Calculated properties

With DFT (PBE), we obtain for ScNbAl2 (I4/mmm) a net spin moment of 0.0 μ_B/atom.

With DFT (PBE), we obtain for cesium tetrachlorocadmate (Fd-3m) a density ρ of 3.02 g/cm³, a formation energy with respect to competing phases of 56 meV per atom and an E$_{coh}$ per atom of 2.76 eV per atom.

With DD-r²SCANH with spin-orbit coupling, we obtain for KCuF4 (I4/mcm) a calculated band-gap energy of 7.6 eV.

Calculations on YHf$_{9}$Re$_{3}$Os (P6$_{3}$/mmc) with DFT (r2SCAN) yield an E$_{f}$ of -0.1 eV per atom.

Calculations on Ta6CN2 (P-31m) with DFT (r2SCAN) yield a B$_{0}$ of 295 GPa.

Calculations on LaNI (C2/m) with r²SCAN+rVV10 yield a B$_{0}$ of 33 GPa.

With r²SCANh, we obtain for titanium dioxide (C2/m) a calculated smallest valence-to-conduction band separation at the same k-point of 4.51 eV, a density ρ of 3.25 g/cm³ and a formation energy with respect to competing phases of 42 meV per atom. Experimentally, TiO2 (anatase, I41/amd) has a smallest direct gap of 3.5 eV. Experimentally, TiO2 (rutile, P42/mnm) has a density of 4.25 g/cm³ (from X-ray cell).

With DFT (r2SCAN), we obtain for silver sodium nitrite (Pmm2) a density ρ of 3.47 g/cm³ and an E$_{coh}$ per atom of 3.64 eV per atom. In the lab, NaAg(NO2)2 (II, Fdd2) shows a density of 3.26 g/cm³ (298 K).

With DFT (r2SCAN), we obtain for LiTbNiSb2 (P4/nmm) an E$_{f}$ of -0.7 eV per atom.

With DFT (r2SCAN), we obtain for Cu(OH)Cl (P21/c) a largest site-resolved magnetic moment of 0.65 μB, a spontaneous magnetization of 0.00 T and an energetic preference for ferromagnetism over the lowest-lying alternative ordering of -17 meV per magnetic atom.

With PBEsol+DMFT at 600 K with a fixed double counting, we obtain for Fe$_{4}$BN$_{5}$ (I-4) (double counting: fixed, kelvin: 600) an average long-lived magnetic moment of the Fe atoms from DMFT of 0.8 μB.

Calculations on BiSc3O4Cl4 (P4mm) with r²SCAN+rVV10 yield a net spin moment of 0.0 μ_B/atom.

Calculations on Ca$_{2}$IrSi$_{2}$ (C2/m) with DFT (r2SCAN) yield an E$_{f}$ of -0.8 eV per atom.

Calculations on LiRh$_{2}$Si$_{2}$ (P4/mbm) with DFT (r2SCAN) yield an E$_{f}$ of -0.8 eV per atom.

Calculations on Lu$_{3}$Ni$_{2}$Tl$_{4}$ (P-6) with DFT (r2SCAN) yield a volume per atom of 21 Å^3/atom.

Calculations on Bi4CdSe7 (P-3m1) with optB86b-vdW yield a calculated band-gap energy of 0.2 eV.

With the free ion's multiplets, we obtain for La2Sm3CuBi3 (P63/mcm) a free-ion μ$_{eff}$ of the f ion at 300 K of 1.6 μB.

Calculations on Li$_{4}$NCl (R-3m) with r²SCANh yield an E$_{f}$ of -1.0 eV per atom.

Calculations on BaAl$_{2}$Se$_{4}$ (I422) (gap: HSE06, wavelength: 589, thickness: 500) with r²SCAN+rVV10 with independent particles and HSE06's gap yield an ion-clamped dielectric constant within the independent-particle approximation (IPA) of 4.94.

Calculations on LuPtSn (P-62m) with DFT (PBE) yield a density ρ of 12.72 g/cm³, a formation energy with respect to competing phases of -158 meV per atom, an E$_{coh}$ per atom of 5.32 eV per atom and a density of states at the Fermi energy of 0.34 per eV per atom.

With DFT (r2SCAN), we obtain for HgTaS$_{3}$ (Cmcm) a volume per atom of 21 Å^3/atom.

With r²SCAN+rVV10, we obtain for CsEuBr$_{2}$Cl (Pnma) a volume per atom of 37 Å^3/atom.

With DFT (r2SCAN), we obtain for LiCoH$_{3}$ (Pm-3m) a largest site-resolved magnetic moment of 0.89 μB, a spontaneous magnetization of 0.35 T and an absolute value of the spin polarization at E$_{F}$ of 100 %.

Calculations on tricalcium uranate (P2$_{1}$/c) with r²SCAN+U yield an E$_{f}$ of -3.4 eV per atom. Measurements on Ca3UO6 (phase not stated) find a formation enthalpy of -3305.4 kJ/mol (298.15 K, solution calorimetry).